Within PBEsol, the (111) surface of Cu3Sn (Pm-3m) (6.6 Å film) is found to have a surface energy of 0.9 J/m².
Within r2SCAN, the (100) surface plane of WRu3 (I4/mmm) (film 7.6 angstroms in thickness) is found to have a surface energy of 3.3 J/m².